Computed values

C7H4Br2O in P2_1/m, monoclinic, (010) biaxial strain, ε_∥ = +3%, ε_⊥ = 0
functional: HSE06+D3
calculated bandgap energy: 2.93 eV

SrLaAgZn in Pm, Pm order with 75% unlike pairs
functional: DFT-r2SCAN
calculated bandgap energy: 0.00 eV

RbAgC2 in P4_2/mmc, tetragonal, in the unit cell of CsAgC2
functional: DFT-PBEsol
calculated bandgap energy: 2.62 eV

ordered Hf0.75Zr0.25O2 in P-4m2, tetragonal
functional: DFT-r2SCAN
calculated bandgap energy: 4.96 eV

C4H12Si in Pnma, orthorhombic, pressurized to 4 GPa
functional: DD-r²SCANH
calculated bandgap energy: 9.85 eV

CoSnF6 in I4/m, tetragonal, ferromagnetic (001) sheets with alternating magnetization
functional: vdW-DF-cx
remark: doubtful: the run may have ended in a false, metastable or unconverged electronic or spin state
calculated bandgap energy: 0.00 eV

BeSiSb2 in Aem2, orthorhombic
functional: r²SCANh
calculated bandgap energy: 0.75 eV

ordered ScTe0.5Se0.5 in P4/mmm, tetragonal
functional: WC
calculated bandgap energy: 0.00 eV

Hf2TaVS8 in P3m1, trigonal
functional: DFT-HSE06
calculated bandgap energy: 0.00 eV

LaCoInGaBi in P-1, triclinic, P-1 ordering
functional: BEEF-vdW
calculated bandgap energy: 0.00 eV

NbV4Ir in F-43m, cubic, in the unit cell of NbV4Co
functional: HISS
calculated bandgap energy: 0.00 eV

Pb2Bi2S5 in P-3m1, trigonal, P-3m1 chemical order, 0% hetero-pairs
functional: DFT-HSE06
calculated bandgap energy: 0.00 eV